formula, system, method, remark, result
ionization equilibrium [Al(C4H4O6)(H2O)4]⁺ ⇌ H⁺ + [Al(C4H3O6)(H2O)3] + H2O in aqueous media, "ligand, in any protonation state: L-tartrate", ωB97M-V/SMD//B3LYP-D4 with no outer waters and a literature proton hydration energy, this method missed its lab check; the method's mean absolute error on like measurements is 4.1 log units, pKa at 25 °C -1.8; standard Gibbs energy of reaction at 25 °C -10.0 kJ/mol
deprotonation of aqueous [Ga(C2H3N3)(H2O)5]³⁺ to give [Ga(C2H3N3)(OH)(H2O)4]²⁺ and H⁺, "ligand, in any protonation state: 1,2,4-triazole", LC-ωPBE-D3(BJ)/SMD//B3LYP-D4 with no outer waters and a literature proton hydration energy, the same calculation in ωB97M-V/SMD missed its lab check; the method's mean absolute error on like measurements is 4.1 log units, pKa at 25 °C -1.1
formation of the [Cu(C5H7O2)(OH)]⁻ anion by H⁺ release from aqueous [Cu(C5H7O2)(H2O)], "ligand, in any protonation state: acetylacetonate", ωB97M-V/SMD//B3LYP-D4 with no outer waters and a literature proton hydration energy, this method missed its lab check; the method's mean absolute error on like measurements is 4.1 log units, pKa at 25 °C 11.3; standard Gibbs energy of reaction at 25 °C 64.5 kJ/mol
solution-phase equilibrium [Ir(OH)3(H2O)3]⁺ ⇄ [Ir(OH)4(H2O)2] + H⁺ (solvent: water), -, ωB97M-V/SMD//B3LYP-D4 with 12 explicit outer waters, this method missed its lab check; the method's mean absolute error on like measurements is 1.6 log units, pKa at 25 °C 3.6; standard Gibbs energy of reaction at 25 °C 20.4 kJ/mol
the aqueous equilibrium C3H4N2 ⇌ C3H3N2⁻ + H⁺, "ligand, in any protonation state: imidazole", r²SCAN-D4/SMD//B3LYP-D4 with 12 explicit outer waters, the method's mean absolute error on like measurements is 2.0 log units, pKa at 25 °C 13.9
solution-phase equilibrium [Co(HSO4)(H2O)5]⁺ ⇄ [Co(SO4)(H2O)5] + H⁺ (solvent: water), "ligand, in any protonation state: sulfate", PBE0-D3(BJ)/SMD//B3LYP-D4 with 12 explicit outer waters, the same calculation in ωB97M-V/SMD missed its lab check; the method's mean absolute error on like measurements is 2.2 log units, pKa at 25 °C -2.7
[SbF2(OH)(H2O)2] = [SbF2(OH)2]⁻ + H2O + H⁺ in water, -, LC-ωPBE-D3(BJ)/SMD//B3LYP-D4 with no outer waters and a literature proton hydration energy, the same calculation in ωB97M-V/SMD missed its lab check; the method's mean absolute error on like measurements is 4.1 log units, pKa at 25 °C 4.6
aqueous equilibrium [Ce(HO2)(H2O)7]³⁺ ⇌ [Ce(O2)(H2O)6]²⁺ + H2O + H⁺, "ligand, in any protonation state: peroxide", r²SCAN-D4/SMD//B3LYP-D4 with no outer waters and a literature proton hydration energy, the same calculation in ωB97M-V/SMD missed its lab check; the method's mean absolute error on like measurements is 4.0 log units; a structure keeps a stray imaginary mode, pKa at 25 °C -7.4
deprotonation of [Ni(NH3)3(H2O)3]²⁺ in water to give [Ni(NH3)3(OH)(H2O)2]⁺ and H⁺, -, PBE0-D3(BJ)/SMD//B3LYP-D4 with 12 explicit outer waters, the same calculation in ωB97M-V/SMD missed its lab check; the method's mean absolute error on like measurements is 2.2 log units, pKa at 25 °C 8.1
the aqueous equilibrium [AuCl(H2O)] ⇌ [AuCl(OH)]⁻ + H⁺, -, LC-ωPBE-D3(BJ)/SMD//B3LYP-D4 with no outer waters and a literature proton hydration energy, the same calculation in ωB97M-V/SMD missed its lab check; the method's mean absolute error on like measurements is 4.1 log units, pKa at 25 °C 7.9
formation of the [InCl3(OH)(H2O)2]⁻ anion by H⁺ release from aqueous [InCl3(H2O)3], -, LC-ωPBE-D3(BJ)/SMD//B3LYP-D4 with no outer waters and a literature proton hydration energy, the same calculation in ωB97M-V/SMD missed its lab check; the method's mean absolute error on like measurements is 4.1 log units, pKa at 25 °C 7.9
ionization equilibrium [Pb(H2PO4)(H2O)4]⁺ ⇌ H⁺ + [Pb(HPO4)(H2O)3] + H2O in aqueous media, "ligand, in any protonation state: phosphate", PBE0-D3(BJ)/SMD//B3LYP-D4 with 12 explicit outer waters, the same calculation in ωB97M-V/SMD missed its lab check; the method's mean absolute error on like measurements is 2.2 log units, pKa at 25 °C 1.1
deprotonation of [Ru(C2H3O2)(H2O)5]²⁺ in water to give [Ru(C2H3O2)(OH)(H2O)4]⁺ and H⁺, "ligand, in any protonation state: acetate", ωB97M-V/SMD//B3LYP-D4 with no outer waters and a literature proton hydration energy, this method missed its lab check; the method's mean absolute error on like measurements is 4.1 log units; a structure keeps a stray imaginary mode, pKa at 25 °C -3.9; standard Gibbs energy of reaction at 25 °C -22.5 kJ/mol
the aqueous equilibrium [Cu(HSO4)(H2O)5]⁺ ⇌ [Cu(SO4)(H2O)5] + H⁺, "ligand, in any protonation state: sulfate", LC-ωPBE-D3(BJ)/SMD//B3LYP-D4 with no outer waters and a literature proton hydration energy, the same calculation in ωB97M-V/SMD missed its lab check; the method's mean absolute error on like measurements is 4.1 log units, pKa at 25 °C -1.2
dissociation C3H6O3 ⇌ C3H5O3⁻ + H⁺ in water, "ligand, in any protonation state: L-lactate", LC-ωPBE-D3(BJ)/SMD//B3LYP-D4 with no outer waters and a literature proton hydration energy, the same calculation in ωB97M-V/SMD missed its lab check; the method's mean absolute error on like measurements is 3.8 log units, pKa at 25 °C 6.2
aqueous-phase deprotonation [Ca(NH3)(H2O)7]²⁺ → [Ca(NH3)(OH)(H2O)5]⁺ + H⁺ + H2O, -, PBE0-D3(BJ)/SMD//B3LYP-D4 with 12 explicit outer waters, the same calculation in ωB97M-V/SMD missed its lab check; the method's mean absolute error on like measurements is 2.2 log units, pKa at 25 °C 9.1
solution-phase equilibrium [Ni(CH2N5)(H2O)5]⁺ ⇄ [Ni(CH2N5)(OH)(H2O)4] + H⁺ (solvent: water), "ligand, in any protonation state: 5-aminotetrazolate", r²SCAN-D4/SMD//B3LYP-D4 with 12 explicit outer waters, the same calculation in ωB97M-V/SMD missed its lab check; the method's mean absolute error on like measurements is 2.6 log units, pKa at 25 °C 7.2
the aqueous equilibrium [RuF(OH)(H2O)4]²⁺ ⇌ [RuF(OH)2(H2O)3]⁺ + H⁺, -, ωB97M-V/SMD//B3LYP-D4 with no outer waters and a literature proton hydration energy, this method missed its lab check; the method's mean absolute error on like measurements is 4.1 log units, pKa at 25 °C -9.4; standard Gibbs energy of reaction at 25 °C -53.7 kJ/mol
formation of the [TaOCl(OH)3(H2O)]⁻ anion by H⁺ release from aqueous [TaCl(OH)4(H2O)], -, ωB97M-V/C-PCM//B3LYP-D4 with no outer waters and a literature proton hydration energy, the same calculation in ωB97M-V/SMD missed its lab check, pKa at 25 °C 3.0
solution-phase equilibrium [Co(HO2)(H2O)5]⁺ ⇄ [Co(HO2)(OH)(H2O)4] + H⁺ (solvent: water), "ligand, in any protonation state: peroxide", ωB97M-V/SMD//B3LYP-D4 with no outer waters and a literature proton hydration energy, this method missed its lab check; the method's mean absolute error on like measurements is 4.1 log units, pKa at 25 °C 10.2; standard Gibbs energy of reaction at 25 °C 58.5 kJ/mol
the aqueous equilibrium [Pd(OH)3(H2O)]⁻ ⇌ [Pd(OH)4]²⁻ + H⁺, -, DLPNO-CCSD(T)/CBS//B3LYP-D4 plus ωB97M-V/SMD solvation with no outer waters and a literature proton hydration energy, the same calculation in ωB97M-V/SMD missed its lab check; the method's mean absolute error on like measurements is 4.4 log units, pKa at 25 °C 15.0
the aqueous equilibrium [NbO(H2PO4)(OH)2(H2O)2] ⇌ [NbO(HPO4)(OH)2(H2O)]⁻ + H2O + H⁺, "ligand, in any protonation state: phosphate", r²SCAN-D4/SMD//B3LYP-D4 with 12 explicit outer waters, the same calculation in ωB97M-V/SMD missed its lab check; the method's mean absolute error on like measurements is 2.6 log units, pKa at 25 °C 4.2
deprotonation of [Ru(C4H5O6)(H2O)4]²⁺ in water to give [Ru(C4H4O6)(H2O)4]⁺ and H⁺, "ligand, in any protonation state: L-tartrate", LC-ωPBE-D3(BJ)/SMD//B3LYP-D4 with no outer waters and a literature proton hydration energy, the same calculation in ωB97M-V/SMD missed its lab check; the method's mean absolute error on like measurements is 4.1 log units, pKa at 25 °C -4.5
deprotonation of aqueous [Au(NH3)2(H2O)2]³⁺ to give [Au(NH3)2(OH)(H2O)]²⁺ and H⁺, -, r²SCAN-D4/SMD//B3LYP-D4 with no outer waters and a literature proton hydration energy, the same calculation in ωB97M-V/SMD missed its lab check; the method's mean absolute error on like measurements is 4.0 log units, pKa at 25 °C -12.4